DFT results

r²SCAN+rVV10 run on Li₅RhIr₄ (P6̄m2) finished: transport spin polarization (negative if minority spins dominate) = 4 %, rms Fermi velocity = 6.69 10⁵ m/s, smallest principal value of the plasma frequency tensor = 0.10 eV, resistivity–mean free path product = 8.0 10⁻¹⁶ Ω m², best-axis resistivity scaling figure of merit ρ_0 × λ = 5.4 10⁻¹⁶ Ω m², ħω_p (largest principal component) = 8.78 eV
r²SCAN run on LiSc₃As₂TeS (R3m) finished: volume = 21.1 Å³ per atom
r²SCAN run on MoNCl (Pmmn) finished: theoretical density = 4.65 g/cc, ΔE vs. competing phases = 114 meV per atom, E_coh = 4.62 eV per atom, D(E_F) = 0.22 per eV per atom
r²SCAN+rVV10 run on InAsSe(001) surface (Pnma) finished: surface formation energy = 0.19 J m⁻²
r²SCAN run on KNaLiAs (P2₁/m) finished: net magnetic moment μ = 0.00 μB/atom
GGA-PBEsol run on CuIrTe2 (P-3m1) finished: bulk modulus B_0 = 114 GPa
r²SCAN+rVV10 run on AlTiTe(001) surface (P4/nmm) finished: surface formation energy = 0.47 J m⁻²
r²SCAN run on Cs₂KSc(BO₃)₂ (P2₁), temperature: 300 finished: κ_L,c(300 K) from DFT (r2SCAN) + phonon BTE = 0.64 W/m-K